* CsHg(NO3)Cl2 (P63/mmc): r2SCAN effective mass of electrons 1.20 mₑ
* MnZnSe$_{2}$ (P3m1): r2SCAN effective mass of electrons 0.21 mₑ